Simulation summary

- rhombohedral Mg$_{3}$VO$_{4}$ (magnesium vanadium oxide) (R$\bar{3}$m, no. 166): r2SCAN+U, without spin-orbit coupling, over all directions electron band mass 0.39 m0
- hexagonal RhSCl (P6$_{3}$mc, no. 186), carriers: electrons: HSE06 with spin-orbit coupling where it matters, over all directions electron band mass 1.29 m0
- cubic Ac$_{2}$NiMnO$_{6}$ (actinium nickel manganese oxide) (Fm$\bar{3}$m, no. 225), carriers: electrons: HSE06 with spin-orbit coupling where it matters (remark: without spin-orbit coupling) electron band mass 0.69 m0